r2SCAN predicts that a neutral Si vacancy (site 1 of 6) in Si6Ge5Sn [Pm] (24-atom cell) has a computed electronic gap between occupied and empty levels of 0.000 eV.
PBEsol gives neutral antisite magnesium on the calcium sublattice (site 1 of 2) in In12MgCa3 [P4/mmm] (32-atom cell, from the pure elements) a defect formation energy of 1.38 eV.